Calculated properties

the TaAlCa4O8(001) surface in P21/c was studied in r2SCAN meta-GGA, where its ionization potential equals 4.5 eV. Within r2SCAN meta-GGA, a (010) slab of SrBeF4 (strontium tetrafluoroberyllate) in P21/c is found to have an ionization potential of 9.0 eV.